Simulation summary

crystal & space group & system & functional & result \\
\hline
Cu$_{2}$Nb & Fd$\bar{3}$m, No. 227 & neutral Nb-on-Cu antisite defect, 24-atom supercell & PBEsol & mean radial displacement of the defect's first coordination shell (positive outward) 0.064 Å; maximum host-atom displacement 0.070 Å \\
YAlO$_{3}$ (yttrium orthoaluminate) & Imma, No. 74 & neutral vacancy on the O sublattice (5-fold site), 40-atom supercell & r2SCAN & mean radial displacement of the defect's first coordination shell (positive outward) 0.004 Å; maximum host-atom displacement 0.049 Å \\
SnSiO4 & Pc & neutral O vacancy (site 2 of 4), 24-atom cell & r2SCAN & mean radial displacement of the defect's first coordination shell (positive outward) -0.218 Å \\
C49 hafnium disilicide & - & neutral vacancy on the Hf sublattice, 30-atom supercell & PBEsol & mean radial displacement of the defect's first coordination shell (positive outward) -0.128 Å; maximum host-atom displacement 0.219 Å \\
Hf$_{3}$Si$_{2}$ & P4/mbm, No. 127 & neutral vacancy on the Si sublattice, 30-atom supercell & r2SCAN & mean radial displacement of the defect's first coordination shell (positive outward) 0.001 Å; maximum host-atom displacement 0.034 Å \\
CoSn$_{2}$ (cobalt distannide) & I4/mcm, No. 140 & neutral vacancy on the Co sublattice, 24-atom supercell & PBE & mean radial displacement of the defect's first coordination shell (positive outward) 0.006 Å; maximum host-atom displacement 0.043 Å \\
Si$_{3}$Sn & Cmcm, No. 63 & neutral vacancy on the Si sublattice (next to 2 Si and 2 Sn), 32-atom supercell & r2SCAN & mean radial displacement of the defect's first coordination shell (positive outward) -0.160 Å; maximum host-atom displacement 0.425 Å \\
orthorhombic SiSe2 & Ibam & neutral Se vacancy, 36-atom cell & r2SCAN+D3(BJ) & mean radial displacement of the defect's first coordination shell (positive outward) -0.051 Å; maximum host-atom displacement 0.355 Å \\
C$_{2}$HfZr & P4/nmm, No. 129 & neutral vacancy on the C sublattice (next to 1 Hf and 5 Zr), 32-atom supercell & PBEsol & mean radial displacement of the defect's first coordination shell (positive outward) 0.066 Å; maximum host-atom displacement 0.081 Å \\
smithsonite (zinc carbonate) & - & neutral vacancy on the Zn sublattice, 40-atom supercell & r2SCAN & mean radial displacement of the defect's first coordination shell (positive outward) 0.133 Å; maximum host-atom displacement 0.174 Å \\
NbSe$_{2}$ (niobium diselenide) & P6$_{3}$/mmc, No. 194 & neutral vacancy on the Se sublattice (site 1 of 2), 36-atom supercell & PBE+D3(BJ) & mean radial displacement of the defect's first coordination shell (positive outward) 0.303 Å; maximum host-atom displacement 0.349 Å \\
B$_{4}$NbTi & P6/mmm, No. 191 & neutral vacancy on the Ti sublattice, 24-atom supercell & r2SCAN & mean radial displacement of the defect's first coordination shell (positive outward) -0.025 Å; maximum host-atom displacement 0.025 Å \\
C$_{3}$GeSi$_{4}$ & Amm2, No. 38 & neutral Ge-on-C antisite defect (site 2 of 2), 32-atom supercell & r2SCAN & mean radial displacement of the defect's first coordination shell (positive outward) 0.289 Å; maximum host-atom displacement 0.295 Å \\
La$_{5}$Sb$_{3}$ & P6$_{3}$/mcm, No. 193 & neutral vacancy on the La sublattice (5-fold site), 32-atom supercell & PBEsol & mean radial displacement of the defect's first coordination shell (positive outward) 0.103 Å; maximum host-atom displacement 0.151 Å \\
Ge$_{5}$Si$_{4}$Sn$_{3}$ & P3m1, No. 156 & neutral vacancy on the Ge sublattice (site 5 of 5), 36-atom supercell & r2SCAN & mean radial displacement of the defect's first coordination shell (positive outward) -0.503 Å; maximum host-atom displacement 0.552 Å \\
CNb$_{2}$O & R$\bar{3}$m, No. 166 & neutral vacancy on the C sublattice, 28-atom supercell & PBEsol & mean radial displacement of the defect's first coordination shell (positive outward) -0.107 Å; maximum host-atom displacement 0.150 Å \\